Computed values

RuNiGe<sub>4</sub> in R-3m, no. 166; revPBE; DOS within ~0.4 eV of E<sub>F</sub> 0.484 states/eV per atom
Ta<sub>2</sub>WMoSi<sub>8</sub> in Cmm2, no. 35; DFT-r2SCAN; lattice parameter a 4.594 angstrom; unit cell dimension b 7.962 angstrom; lattice constant c 9.159 angstrom; ρ 8.589 g/cm^3; mean nearest-neighbour distance 2.630 angstrom; closest atom–atom distance 2.612 angstrom